Calculated properties

* copper aluminum chromium telluride (CuAlCr4Te8) (space group F-43m), at 300 K: r2SCAN+rVV10 median mean free path of heat-carrying phonons 140 nm, median v_g of heat-carrying phonons 2.0 km s⁻¹, median relaxation time τ of the heat carriers 55 ps
* cesium chromium vanadium oxide (CsCrV2O7) (space group P2/c), at 600 K: r2SCAN+U median mean free path of heat-carrying phonons 5.6 nm, median v_g of heat-carrying phonons 2.1 km s⁻¹, median relaxation time τ of the heat carriers 3.2 ps